Simulation summary

WC gives CoAg₂Cu [No. 187] (biaxially strained by +0.5% in the (0001) plane) a density of states within about 0.2 eV of the Fermi energy of 0.792 states/eV per atom, an average Fermi velocity of 4.095 10⁵ m/s, an electron spin polarization in an energy window around EF of -60.87 % and a maximum atom-resolved spin moment of 1.901 μB.

PBE predicts that ZnTiNSb [No. 156] has a density of states within about 0.2 eV of the Fermi energy of 0.559 states/eV per atom and an average Fermi velocity of 2.387 10⁵ m/s.

PBEsol predicts that γ-Nb₄N₃ (biaxially strained by +3% in the (001) plane) has a density of states within about 0.2 eV of the Fermi energy of 0.429 states/eV per atom, an energy relative to the unstrained structure of 41.90 meV/atom and a mean in-plane normal stress in the tension-positive convention of 17.90 GPa.

PBE+D3(BJ) predicts that LiGaGe [No. 186] (biaxially strained by +2% in the (0001) plane, cell otherwise fixed) has a density of states within about 0.2 eV of the Fermi energy of 0.103 states/eV per atom.

PBE+D3 gives Ca₂ZnBi₂ [No. 72] a density of states within about 0.2 eV of the Fermi energy of 0.112 states/eV per atom.

rVV10 gives ScGeSbTe4 [R3m] (-2% biaxial strain in the (0001) plane) (remark: doubtful) a density of states within about 0.2 eV of the Fermi energy of 0.067 states/eV per atom.

PBE gives CoCu [No. 166] a density of states within about 0.2 eV of the Fermi energy of 0.927 states/eV per atom, an average Fermi velocity of 3.615 10⁵ m/s, an electron spin polarization in an energy window around EF of -63.72 %, a maximum atom-resolved spin moment of 1.702 μB and a structural energy difference relative to the P2/m form of 0.17 meV/atom.

LDA gives Sc₃CoB₂C₂ [No. 44] (biaxially strained by +1% in the (010) plane) a density of states within about 0.2 eV of the Fermi energy of 0.649 states/eV per atom.

r2SCAN predicts that monoclinic CoGe [C2/m] (+2.4% biaxial strain in the (001) plane) has a density of states within about 0.2 eV of the Fermi energy of 0.527 states/eV per atom.

MS2 gives HfTa₂ZrSi₄ [No. 25] (biaxially strained by +2% in the (001) plane) a density of states within about 0.2 eV of the Fermi energy of 0.411 states/eV per atom.

revPBE+SOC predicts that WPt [No. 123] (-4.5% [110] uniaxial strain, lateral dimensions fixed) has a density of states within about 0.2 eV of the Fermi energy of 0.645 states/eV per atom and an average Fermi velocity of 4.721 10⁵ m/s.

LDA gives AgIn3 [I4/mmm] (-1% biaxial strain in the (001) plane) a density of states within about 0.2 eV of the Fermi energy of 0.415 states/eV per atom, an average Fermi velocity of 12.68 10⁵ m/s, an energy relative to the unstrained structure of 1.599 meV/atom and a mean in-plane normal stress in the tension-positive convention of -0.907 GPa.

PBE gives InPbSi [No. 194] a density of states within about 0.2 eV of the Fermi energy of 0.562 states/eV per atom.

BLYP predicts that WCoGe [No. 151] has a density of states within about 0.2 eV of the Fermi energy of 0.866 states/eV per atom.

rSCAN predicts that NbMoCo₄ [No. 216] (+3% uniaxial strain parallel to [111]) has a density of states within about 0.2 eV of the Fermi energy of 1.643 states/eV per atom.

LAK predicts that InGa₂N₂Bi [No. 156] has a density of states within about 0.2 eV of the Fermi energy of 0.180 states/eV per atom.